DFT results

1. reaction TaBr5(g) + 3/2 Si3H8(g) → TaSi2(s) + 5/2 SiBr2(g) + 6 H2(g): CCSD(T) with measured sublimation enthalpies and rev-vdW-DF2's formation energy of the solid 298 K reaction enthalpy 1.10 eV
2. CH₂NH_ad → CH₂N_ad + H_ad on RhSi(011) (MnP-type, Si-terminated, axes b < a < c): harmonic transition-state theory on rev-vdW-DF2 (remark: this method missed its lab check on barriers) log10 of the forward rate constant in s⁻¹ at 200 °C 5.1, log10 of the forward rate constant in s⁻¹ at 300 °C 6.8, log10 of the forward rate constant in s⁻¹ at 400 °C 7.9, log10 of the reverse reaction rate per site in s⁻¹ at unit coverages and 300 °C 7.2, common logarithm of the reaction probability per molecule striking the surface from the gas at 300 °C 0.0
3. initially clean Ge(100)-p(2×2) with buckled dimers after adsorption of 6.3 H atoms per nm², periodic surface cell, 1.28 nm² in area: r2SCAN+rVV10 mean QTAIM (Bader) atomic charge of added H bonded to 1 Ge -0.31 e, mean H-Ge bond length for added H bonded to 1 Ge 1.539 Å
4. molybdenum replacing ruthenium at a Σ5 (310)[001] symmetrical tilt boundary in CsCl-structured RuAl, 1.18 solute atoms/nm²: LAK + Landauer transport (remark: the same calculation in r2SCAN missed its lab check on pure metals' clean boundaries; may not be converged) RA_doped − RA_clean 0.14 fΩ m², area-specific resistance 2.71 fΩ m², 1 − T̄ (T̄ = mean electron transmission probability) 77.9 %, ballistic Landauer conductance per unit area 0.2874 ×10¹⁵ S/m²
5. interstitial Ag in amorphous TaN, seeded in the largest open-volume sites and relaxed, site-averaged: PBEsol on r2SCAN geometries (remark: the same calculation in r2SCAN missed its lab check; a learned potential made the glass; the glass settled further at some sites; single hops understate the barrier to diffusion) Em of the easiest single hop 2.79 eV, solution energy at the saddle point of the lowest-barrier hop, relative to bulk Ag 4.25 eV
6. h-BN [P63/mmc], vacancy of B, at the measured lattice, charge -1, spin 1, about D3h symmetry, nucleus: N with 3 B at 1.44 to 1.47 Å, 2.45 Å from the atom with the most spin, mean of 6 alike: PBEsol on HSE06 geometries ¹⁴N isotropic hyperfine coupling constant 5.05 MHz, ¹⁴N anisotropic hyperfine constant b (A∥ = a + 2b) 0.98 MHz, ¹⁴N quadrupole coupling constant e²qQ/h 0.05 MHz, atomic spin population (Voronoi partitioning) 0.031 electrons
7. gas-phase reaction Hf(OMe)4(OH2) → Hf(OMe)4 + H2O: PBE0-D3(BJ) (remark: not checked against measurements) bond-breaking enthalpy at 298 K 39.4 kJ mol⁻¹, entropy of reaction, ΔS_rxn (T = 298 K, P = 1 bar) 134 J/(mol K)
8. gallium arsenide, V_As, charge +2, spin 1/2, about C3v symmetry, nucleus: Ga with 3 As at 2.41 to 2.42 Å, with the most spin, mean of 3 alike: r2SCAN on HSE06 geometries (remark: this charge is never the stable one) atomic spin population (Voronoi partitioning) 0.191 electrons
9. dissociation of adsorbed AlH(CH₃)₂Cl into adsorbed AlH(CH₃)Cl and CH₃ on the Al-terminated Al₃Ti(110) surface: rev-vdW-DF2 (remark: this method puts whole depositions too far uphill) reaction energy with each species adsorbed separately -0.06 eV
10. Ta(110) substrate with a pseudomorphic Ti coating: r2SCAN+rVV10 lower principal misfit strain (positive if stretched) (against its own hcp (0001)) -8.1 %, higher principal misfit strain (positive if stretched) (against its own hcp (0001)) 12.5 %, pseudomorphic biaxial strain against a bcc (110) layer at unchanged atomic volume (positive if stretched) 1.3 %
11. quartz (silica) [P3₂21, No. 154], As_Si-As_Si pair, charge +1, spin 1/2, about C1 symmetry, nucleus: O with 1 Si at 1.64 Å and 1 As at 1.72 Å, 1.72 Å from the atom with the most spin: r2SCAN on HSE06 geometries (remark: this charge is never the stable one) eQV_zz/h at the ¹⁷O nucleus -8.00 MHz, atomic spin population (Voronoi partitioning) 0.048 electrons
12. hydroxylated m-HfO₂(1̄11) slab with 2.3 singly coordinated and 2.3 bridge-bonded OH groups per nm² of surface, surface O atom (bonded to 2 Hf, and to Ru of the adsorbate; 0.7 Å below the adsorbate-free surface's top heavy atom) beside the adsorbed product of the step O-H* + Ru(EtCp)2 → O-Ru(EtCp)* + EtCpH, surface coverage 0.76 nm⁻²: r2SCAN+rVV10 (remark: the product may have lower forms) O-Hf bond length (min) 2.04 Å, longest O–Hf bond 2.06 Å, d(O–Ru_ads) 2.10 Å
13. MgIn₃ [Pm3̄m, No. 221]: r2SCAN with spin–orbit coupling + Boltzmann transport (remark: the same calculation in r2SCAN missed its lab check) phonon-limited electron mean free path at 295 K, calculated as ρλ divided by the phonon-limited resistivity 11.8 nm, current-weighted electron MFP at 295 K 12.3 nm
14. ZrO₂, polar orthorhombic Pca21 structure, O sublattice 4.69% vacant with no charge compensation, stress-free Zr₃₂O₆₁ supercell, uniform ferroelectric switching through the tetragonal phase: DFT (r2SCAN) (remark: the same calculation in r2SCAN+rVV10 missed its lab check; real films switch at far lower fields) Ec,int from the path's maximum slope, forward direction 10.9 MV/cm, intrinsic Ec from the steepest slope of the path (backward) 11.0 MV/cm
15. the reaction Al(CH3CH(CH2)CH3)3* + RhCl(PF3)2* → Al(CH3CH(CH2)CH3)3Cl* + Rh(PF3)2* on Al/Rh-terminated RhAl(110): r2SCAN+rVV10//rev-vdW-DF2 (remark: this method puts whole depositions too far uphill) reaction energy with each species adsorbed separately -0.45 eV
16. CH₂C(CH)CH₂ on CsCl-structured RuSi(110), mixed Ru/Si termination: RPBE//rev-vdW-DF2 (remark: the same calculation in rev-vdW-DF2 missed its lab check) reaction energy of formation from gaseous CH₄ and gaseous H₂ 5.79 eV